| compound | case | method | remark | EB vs. free OH radical, positive if bound, constant charge 0 [eV] | binding energy (positive if bound) relative to a free OH radical (Fermi level at the VBM of Si) [eV] | binding energy (positive if bound) relative to a free OH radical (Fermi level at mid-gap of Si) [eV] | binding energy (positive if bound) relative to a free OH radical (Fermi level at the CBM of Si) [eV] |
|---|---|---|---|---|---|---|---|
| Si dangling bond (backed by three O) with added OH near the interface of SiO2 on Si(001) | distance from interface 1 into the amorphous SiO₂: 3.1 Å | DFT-HSE06 | one site in one model; the site was built around H, so may be tight; a lower structure may be missing; not checked against measurements | 6.12 | 5.87 | 6.12 | 6.12 |